Calculated properties

When Sc2InGaO6 (10-10) in P-3m1 (5.8 Å thin film) is calculated with DFT (PBE) (remark: doubtful: it includes the strain energy of another functional's geometry), the surface formation energy is 0.88 J m⁻².

When MoRu (11-20) in P-6m2 (5.5 Å thin film) is calculated with DFT-LDA (remark: doubtful: it includes the strain energy of another functional's geometry), the surface formation energy is 3.16 J m⁻².

We ran DFT (PBEsol) on α-PbO2-type SnO2 (001) (10.5 Å thin film) and found that its surface formation energy is 1.56 J m⁻².

We ran SevenNet-l3i5 (machine-learned potential) on Ga5P4As (010) in Cm (5.8 Å thin film) and found that its surface formation energy is 0.71 J m⁻².

We ran DFT (PBE) on HfZrH4 (010) in C2/m (5.3 Å thin film) and found that its surface formation energy is 1.82 J m⁻².

When RhAuPb4 (100) in I422 (10.4 Å thin film) is calculated with PET-OMat-S (machine-learned potential), the surface formation energy is 0.33 J m⁻².

When the (100) surface of Mn2Sb in P4/nmm (3.9 Å film) is calculated with DFT (PBEsol) (remark: not the ground state), the surface formation energy is 1.32 J m⁻².

We ran SCAN on In2GaN3 (100) in I-4m2 (5.2 Å thin film) (remark: doubtful: it includes the strain energy of another functional's geometry) and found that its surface formation energy is 1.70 J m⁻².